First-principles data

PoZr (P6₃/mmc, No. 194) by BEEF-vdW (remark: doubtful) => average v_F 3.334 10⁵ m/s
IrMgSc₂ (P4/mmm, No. 123) by HSE03 (remark: doubtful) => average v_F 4.880 10⁵ m/s
NiRh (I4₁/amd, No. 141) by HSE06 => average v_F 3.991 10⁵ m/s
CuRuZn₂ (R3̄m, No. 166) by HSEsol => average v_F 6.926 10⁵ m/s
Ag₃Al (P6̄m2, No. 187) by r²SCAN+SOC (remark: doubtful) => average v_F 11.86 10⁵ m/s
V2MoFe (Fm-3m) by r2SCAN (remark: doubtful) => average v_F 2.527 10⁵ m/s
AsTe₂ (P3̄m1, No. 164) by HISS (remark: doubtful) => average v_F 10.71 10⁵ m/s
AlAu₂Zr (Fm3̄m, No. 225) by PBEsol => average v_F 6.964 10⁵ m/s